Simulation summary

| formula | system | theory | remark | result |
|---|---|---|---|---|
| Ti(0001) with its terrace covered by 3.4 I per nm² | etch step *TiI + *I → TiI2(g) (the Ti is an adatom, and takes I from the terrace), 1.19 nm² cell | r2SCAN+rVV10 | r2SCAN+rVV10's magnetism here may be an artefact; the open-shell product is less sure | ZPVE correction to the reaction energy to the isolated products -0.03 eV |
| fluorinated monoclinic ZrO2(-111), with 18.0 F per nm² | ligand transfer F* + BCl3 → Cl* + BFCl2, which hands Cl to a top Zr atom (originally bonded to 5 F and 3 O; already with 1 Cl in place of as many F), 1.33 nm² cell | r2SCAN+rVV10 | a surface atom is also pulled from its site; the product has a lower form; the starting surface has a lower form; the surface is metastable, as it has a lower form | ΔE_ZPE for the reaction, from isolated reactants to isolated products 0.01 eV |
| NH2/H-terminated AlN(10-10) (one NH2 per surface Al, one H per surface N) | etch step *Al + *NH2 + HCl(g) → *Al-Cl + NH3(g) (HCl turning NH2 into NH3; once the site has reacted with 1 HCl), 0.93 nm² cell | r2SCAN+rVV10 | includes the relief of any strain from the step before | ZPE(separated products) − ZPE(separated reactants) -0.01 eV |
| HfO2(-111) (monoclinic, fluorinated surface, 18.3 F/nm²) | ligand transfer F* + Al(CH3)3 → CH3* + AlF(CH3)2, which hands CH3 to a top Hf atom (originally bonded to 5 F and 3 O; already with 2 CH3 in place of as many F), 1.31 nm² cell | r2SCAN+rVV10 | a surface atom is also pulled from its site; the starting surface has a lower form; the surface is metastable, as it has a lower form | ΔE_ZPE for the reaction, from isolated reactants to isolated products -0.01 eV |
| H-covered Ge(111) with one adatom bound to each topmost Ge | etch step (*Ge)Ge(OH)3 + H2O(g) → *GeH + Ge(OH)4(g) (H2O breaking the last Ge-Ge back bond; once the site has reacted with 2 H2O), 1.25 nm² cell | r2SCAN+rVV10 | may include the relief of strain in an etched pit | ZPE(separated products) − ZPE(separated reactants) -0.04 eV |
| InGaZnO4 (amorphous) | reaction Zn-O + NH3 → Zn-NH2 + H-O of one molecule with one Zn-O bond, at one 1.95 Å bond picked for a low transition state and for a low product, with the attacked Zn bonded to 4 O, and the leaving O to 2 Zn, 1 Ga and 1 In at angles of 90°, 104° and 157° to the bond | r2SCAN+rVV10 | a learned potential made the glass; other bonds change too; the attacked bond doesn't fully break | ZPE(products) − ZPE(free reactant molecule) − ZPE(empty glass) 0.09 eV |